We ran DFT-PBEsol on a neutral W antisite on the Nb site in trigonal NbW2 (No. 164) (Nb-rich case, periodic cell with 36 atoms) and found that its E_f is 0.18 eV.
We ran r²SCAN+SOC on a neutral missing Hf atom (site 2 of 3) in rhombohedral Hf6NbC7 (No. 166) (supercell size: 42 atoms, reference: pure elements) (remark: doubtful: it includes the strain energy of another functional's geometry) and found that its E_f is 9.54 eV.
We ran DFT-r2SCAN on a neutral missing Ca atom (site 2 of 2) in tetragonal Ca8As5P (No. 82) (supercell size: 28 atoms, reference: pure elements) and found that its E_f is 2.81 eV.
We ran PET-MAD-S 1.6 (machine-learned potential) on a neutral missing Se atom in trigonal CsRbTeSe (No. 156) (supercell size: 36 atoms, reference: pure elements) and found that its E_f is 1.07 eV.
When a neutral missing B atom in rhombohedral Ga2Al3BN6 (No. 146) (supercell size: 48 atoms, reference: pure elements) is calculated with MACE-MPA-0+D3(BJ) (machine-learned potential), the E_f is 5.82 eV.
When a neutral missing C atom in trigonal GeSiC (No. 164) (supercell size: 24 atoms, reference: pure elements) is calculated with DFT-HSE06 (remark: doubtful: it includes the strain energy of another functional's geometry), the E_f is 1.43 eV.
When a neutral Nb antisite on the Ti site in tetragonal Ti4Nb4Zn (No. 139) (supercell size: 27 atoms, reference: pure elements) is calculated with optB88-vdW (remark: doubtful: it includes the strain energy of another functional's geometry), the E_f is 0.04 eV.
We ran DFT-r2SCAN on a neutral missing Sb atom (site 1 of 2) in monoclinic Sn2Sb2Te5 (No. 8) (supercell size: 36 atoms, reference: pure elements) (remark: doubtful: it includes the strain energy of another functional's geometry) and found that its E_f is 0.56 eV.
We ran WC on a neutral missing Ta atom (8-fold site) in monoclinic MgTiTa2O8 (No. 5) (supercell size: 48 atoms, reference: pure elements) (remark: doubtful: it includes the strain energy of another functional's geometry) and found that its E_f is 16.72 eV.
When a neutral missing N atom (site 1 of 8) in monoclinic In2Ga3Al3N8 (No. 8) (supercell size: 32 atoms, reference: pure elements) is calculated with DFT-r2SCAN, the E_f is 4.16 eV.
When a neutral S antisite on the Cu site in orthorhombic ZrCuGaS3 (No. 63) (supercell size: 36 atoms, reference: pure elements) is calculated with PET-OMAD-S (machine-learned potential), the E_f is 1.34 eV.
We ran DFT-r2SCAN on a neutral Ba vacancy (next to 9 Ba, 2 In and 2 Mg) in Ba6Mg2In (Fmmm) (27-atom cell, from the pure elements) and found that its E_f is 1.55 eV.
When a neutral interstitial N atom in hexagonal vanadium diboride (B-rich case, periodic cell with 24 atoms) is calculated with rSCAN (remark: doubtful: it includes the strain energy of another functional's geometry), the E_f is 5.08 eV.
We ran PET-OMAD-S (machine-learned potential) on a neutral missing Pd atom (next to 1 Ge and 11 Pd) in tetragonal Pd8Ge (No. 139) (Pd-rich case, periodic cell with 27 atoms) and found that its E_f is 1.40 eV.
We ran PET-OMat-S (machine-learned potential) on a neutral N vacancy (next to 2 Ge, 1 Hf and 1 Si) in HfGe3Si2N8 (R3m) (28-atom cell, from the pure elements) and found that its E_f is 2.13 eV.
When neutral interstitial C in cubic Hf4BC3 (No. 221) (supercell size: 32 atoms, reference: pure elements) is calculated with AM05 (remark: doubtful: it includes the strain energy of another functional's geometry), the E_f is 0.49 eV.